DFT (r2SCAN) predicts that rhombohedral Cr₄Cu₃S₈ (No. 160) has an elastic constant (C11) of 143 GPa, an elastic constant (C12) of 51.6 GPa, an elastic constant (C13) of 58.3 GPa, an elastic constant (C33) of 154 GPa, an elastic constant (C44) of 29.7 GPa and an elastic constant (C14) of 3.1 GPa.
DFT (r2SCAN) predicts that tetragonal PRh₂SiSr (No. 107) has an elastic constant (C11) of 212 GPa, an elastic constant (C12) of 74.2 GPa, an elastic constant (C13) of 55.2 GPa, an elastic constant (C33) of 56.4 GPa, an elastic constant (C44) of 79.5 GPa and an elastic constant (C66) of 98.5 GPa.